Computed values

formula & space group & functional & result \\
\hline
V$_{3}$HfN$_{4}$ & Pm$\bar{3}$m, no. 221 & DFT-r2SCAN & ρ 8.445 g/cm3; mean distance to the closest neighbouring atom 2.119 Å; cell parameter a 4.239 Å; average distance d$_{avg}$ from Hf to the 6 nearest atoms 2.119 Å; average distance d$_{avg}$ from V to the 6 nearest atoms 2.119 Å \\
CuZnRh$_{3}$Lu$_{3}$Mg & Pm, no. 6 & DFT-r2SCAN & ρ 10.01 g/cm3; mean distance to the closest neighbouring atom 2.671 Å; cell parameter a 6.970 Å; length of lattice vector b 3.886 Å; c 6.972 Å; angle β between the conventional lattice vectors a and c 119.9 ° \\
La3UAs4 & Pm-3m & DFT-PBEsol & ρ 7.319 g/cm3; mean distance to the closest neighbouring atom 3.003 Å; cell parameter a 6.005 Å; average distance d$_{avg}$ from U to the 6 nearest atoms 3.003 Å; average distance d$_{avg}$ from La to the 6 nearest atoms 3.003 Å \\
BaSr2CaS4 & Cmmm & DFT-HSE06 & ρ 3.609 g/cm3; mean distance to the closest neighbouring atom 2.973 Å; cell parameter a 8.563 Å; length of lattice vector b 12.10 Å; c 4.272 Å; average distance d$_{avg}$ from Sr to the 6 nearest atoms 3.027 Å \\
Pt$_{4}$Rh & I4/m, no. 87 & DFT-r2SCAN & ρ 19.53 g/cm3; mean distance to the closest neighbouring atom 2.759 Å; cell parameter a 6.194 Å; c 3.915 Å; average distance d$_{avg}$ from Pt to the 12 nearest atoms 2.771 Å \\
Cd$_{3}$Zn$_{2}$STe$_{4}$ & Cm, no. 8 & DFT-r2SCAN & ρ 5.551 g/cm3; mean distance to the closest neighbouring atom 2.595 Å; nearest-neighbor distance averaged over Zn atoms 2.352 Å \\
Os$_{2}$RuZn$_{3}$F$_{18}$ & P3, no. 143 & DFT-PBEsol & ρ 5.423 g/cm3; mean distance to the closest neighbouring atom 1.915 Å; cell parameter a 5.166 Å; c 13.51 Å; average distance d$_{avg}$ from Os to the 6 nearest atoms 1.927 Å; average distance d$_{avg}$ from Ru to the 6 nearest atoms 1.954 Å \\
CuMg$_{2}$Ca$_{2}$Se$_{5}$ & Imm2, no. 44 & DFT-r2SCAN & ρ 4.386 g/cm3; mean distance to the closest neighbouring atom 2.723 Å; cell parameter a 3.949 Å; length of lattice vector b 5.658 Å; c 19.89 Å; average distance d$_{avg}$ from Mg to the 6 nearest atoms 2.794 Å \\